Task: estimate the r2SCAN meta-GGA result for Bi2CoFeO6 (R3).
Answer: flatness of the minimum-surface-energy crystal shape 1

Task: estimate the r²SCAN+rVV10 result for wurtzite-stannite Cu2CdGeS4 (Pmn21).
Answer: flatness of the minimum-surface-energy crystal shape 1.47, Wulff area fraction of the main facet family 40 % and area-weighted mean surface energy from the Wulff construction 0.544 J m-2

Q: What does r2SCAN meta-GGA give for wurtzite-derived Mg2SbN3?
A: The flatness of the minimum-surface-energy crystal shape is 1.02 and the area-weighted mean surface energy from the Wulff construction is 1.71 J m-2.

Q: What does r2SCAN meta-GGA give for β-boron trioxide?
A: The flatness of the minimum-surface-energy crystal shape is 1.37, the Wulff area fraction of the main facet family is 44 %, the area-weighted mean surface energy from the Wulff construction is 0.81 J m-2 and the E_form (5 nm NP) is -2.480 eV per atom.
In experiments on B2O3 (phase not stated), the mean surface energy is 0.096 J/m² (solid).

Q: What does r²SCAN+rVV10 give for potassium tetraselenoantimonate (No. 161)?
A: The flatness of the minimum-surface-energy crystal shape is 1.

Q: What does r2SCAN meta-GGA give for Mg2TaN3 (No. 36)?
A: The flatness of the minimum-surface-energy crystal shape is 1.35, the Wulff area fraction of the main facet family is 36 % and the area-weighted mean surface energy from the Wulff construction is 1.78 J m-2.

Q: What does r2SCAN meta-GGA give for Sc2TiO5 (No. 36)?
A: The flatness of the minimum-surface-energy crystal shape is 1.202, the Wulff area fraction of the main facet family is 46 %, the area-weighted mean surface energy from the Wulff construction is 1.00 J m-2 and the Wulff shape sphericity Ψ is 0.86.

Task: estimate the r2SCAN meta-GGA result for PbNi2F9 (No. 150).
Answer: flatness of the minimum-surface-energy crystal shape 1, area-weighted mean surface energy from the Wulff construction 0.52 J m-2 and area fraction of {0001} facets in the Wulff shape 0.0 %

Task: estimate the r²SCAN+rVV10 result for ordered ZnTe0.25S0.75 (No. 31).
Answer: flatness of the minimum-surface-energy crystal shape 1.029, Wulff area fraction of the main facet family 20 %, area-weighted mean surface energy from the Wulff construction 0.61 J m-2 and E_form (5 nm NP) -0.722 eV per atom